Compound & Space group & Case & Functional & Remark & Result \\
\hline
Si(100)-(2×1)-H phase with all dimers doubly occupied as H–Si–Si–H & - & band of the symmetric Si-Cl stretch of Cl bonded to Si (mixed with the motion of the slab's own bonds; Si-Si stretch of Si bonded to three Cl and Si; one mode per cell) at the reacting site after the step Si-H* + SiCl4 → Si-SiCl3* + HCl, cell area 1.2 nm² & rev-vdW-DF2 & the product may have lower forms; less sure, as it couples to atoms that were held & harmonic wavenumber 375 cm-1 \\
OH-terminated amorphous InGaZnO4 (6.9 OH nm⁻²) & - & band of the bend of OH bonded to two Zn (the 2nd highest in wavenumber of 3 such; one mode per cell), cell area 1.2 nm² & rev-vdW-DF2 & such values missed their lab check in r2SCAN+rVV10; one small patch, and a learned potential made the glass & harmonic wavenumber 713 cm-1 \\
hydroxylated β-Ga2O3(010) slab carrying 5.8 bridging and 5.8 terminal OH groups per square nanometer & - & band of the O-H stretch of hydrogen-bonded OH bonded to two Ga (the 3rd highest in wavenumber of 4 such; 2 modes per cell), cell area 1.4 nm² & rev-vdW-DF2 & such values missed their lab check in r2SCAN+rVV10 & harmonic wavenumber (intensity-weighted mean) 3053 cm-1 \\
alpha-quartz SiO2 & - & oxygen-oxygen pair (O_i–O_i), charge +1, C1 but nearly C2 symmetry, local vibrational mode: the only one, mainly a stretch of O-O & HSE06 at r²SCAN's lattice & its lab check passed, but had no case like this & harmonic wavenumber 1881 cm-1 \\
gaseous TiFCl⁺ & - & doublet, cation of: chlorofluorotitanium & ωB97X-D3(BJ) & - & harmonic wavenumber (mode 1 of 3 in ascending order) 117 cm-1; harmonic wavenumber (mode 2 of 3 in ascending order) 530 cm-1; harmonic wavenumber (mode 3 of 3 in ascending order) 833 cm-1 \\
α-Al2O3 & #167 & carbon-oxygen pair (C_Al–O_i), charge +1, C1 symmetry, local vibrational mode: the 3rd highest of 4 & r²SCAN & its lab check passed, but had no case like this & harmonic wavenumber 1058 cm-1; harmonic wavenumber (¹³C in place of ¹²C at the defect's C) 1030 cm-1; harmonic wavenumber (¹⁸O in place of ¹⁶O at the defect's O) 1056 cm-1; harmonic wavenumber (¹⁸O in place of ¹⁶O at an O 1.38 Å from the defect's C) 1052 cm-1 \\
ordered Hf0.5Zr0.5O2 & #7 & carbon-silicon pair (C_O–Si_Hf), polar orthorhombic phase, Hf and Zr in alternate (001) planes, charge +4, at a 4-fold site of O, C1 symmetry, local vibrational mode: the highest of 5, an asymmetric O-C-Si stretch & HSE06 at r²SCAN's lattice & its lab check passed, but had no case like this & harmonic wavenumber 1481 cm-1 \\
β-phase Si3N4 (0001) surface with areal densities of 6.0 NH2/nm² and 6.0 NH/nm² & - & band of the antisymmetric C-H stretch of CH3 bonded to N (the higher in wavenumber of 2 such; one mode per cell) at the reacting site after the step N-H* + Hf(NEtMe)4 → N-Hf(NEtMe)3* + HNEtMe, cell area 1.5 nm² & rev-vdW-DF2 & such values missed their lab check in r2SCAN+rVV10; the product may have lower forms & harmonic wavenumber 2977 cm-1 \\
bare AlN(10-10) & - & band of the antisymmetric deformation of CH3 bonded to N (mixed with the umbrella of CH3 bonded to N; the lower in wavenumber of 2 such; 2 modes per cell) at the reacting site after the step SiMe3(NMe2) → SiMe3* + NMe2*, cell area 0.9 nm² & rev-vdW-DF2 & the product may have lower forms & harmonic wavenumber (intensity-weighted mean) 1383 cm-1 \\
gaseous MoCl(OH) & - & name: chloro(hydroxo)molybdenum & ωB97X-D3(BJ) & - & harmonic wavenumber (mode 1 of 6 in ascending order) 103 cm-1; harmonic wavenumber (mode 2 of 6 in ascending order) 371 cm-1; harmonic wavenumber (mode 3 of 6 in ascending order) 396 cm-1; harmonic wavenumber (mode 4 of 6 in ascending order) 636 cm-1; harmonic wavenumber (mode 5 of 6 in ascending order) 690 cm-1; harmonic wavenumber (mode 6 of 6 in ascending order) 3875 cm-1 \\
anatase TiO2 & - & hydrogen-hydrogen pair (H_i–H_i), charge +2, C2h symmetry, local vibrational mode: the 3rd highest of 4, shared by the defect's H and H & r²SCAN & - & harmonic wavenumber 956 cm-1 \\
zircon-type HfSiO4 & - & nitrogen-for-oxygen substitution (N_O), charge -1, Cs symmetry, local vibrational mode: the highest of 2, mainly a stretch of Si-N & r²SCAN & its lab check passed, but had no case like this; may lie within the host's longitudinal optical band & harmonic wavenumber 1138 cm-1; harmonic wavenumber (³⁰Si in place of ²⁸Si at a Si 1.65 Å from the defect's N) 1133 cm-1 \\
4H-SiC & - & boron-fluorine pair (B_Si–F_C), 4H polytype, charge +2, Cs symmetry, local vibrational mode: the highest of 2, mostly of atoms other than the defect's B and F, in a phonon gap & PBEsol at r²SCAN's lattice & its lab check passed, but had no case like this & harmonic wavenumber 693 cm-1 \\
hexagonal GaN & - & oxygen interstitial (O_i), charge 0, Cs symmetry, local vibrational mode: the 3rd highest of 3, in a phonon gap & RPBE at r²SCAN's lattice & its lab check passed, but had no case like this & harmonic wavenumber 369 cm-1 \\
bare Ru(0001) & - & band of the rock of NH2 bonded to N and Ru (mixed with the twist of NH2 bonded to N and Ru; one mode per cell) at the reacting site after the step N2H4 → NHNH2* + H* (N2H4 dissociates at a bond to H), 1.0 nm² cell & r²SCAN+rVV10 & such values missed their lab check in r2SCAN+rVV10; the product may have lower forms & harmonic wavenumber 614 cm-1; harmonic wavenumber with D in place of H 459 cm-1 \\
2H-MoS2 & P63/mmc & O on S's site next to W on Mo's site, 2H polytype, at the measured lattice, charge 0, Cs symmetry, local vibrational mode: the 3rd highest of 3 & r²SCAN & may lie within the host's longitudinal optical band & harmonic wavenumber 483 cm-1 \\
zinc-blende SiGe & F-43m & vacancy of Si next to interstitial H, an ordered alloy, charge 0, Cs symmetry, local vibrational mode: the 3rd highest of 3, a bend or wag of H across its bond to Ge & r²SCAN & a nearby empty level may soften the modes too much & harmonic wavenumber 544 cm-1; harmonic wavenumber (64-site cell, one k-point) 512 cm-1 \\
monoclinic HfO2 & #14 & barium-nitrogen pair (Ba_Hf–N_O), charge +3, at a 3-fold site of O, C1 symmetry, local vibrational mode: the 2nd highest of 2, mainly a stretch of O-N & HSE06 at r²SCAN's lattice & its lab check passed, but had no case like this & harmonic wavenumber 1336 cm-1 \\
zinc blende AlAs & #216 & oxygen-silicon pair (O_As–Si_Al), charge +1, C3v symmetry, local vibrational mode: the 2nd highest of 5, mostly of atoms other than the defect's O and Si & HSE06 at r²SCAN's lattice & may lie within the host's longitudinal optical band & harmonic wavenumber (64-site cell, one k-point) 411 cm-1 \\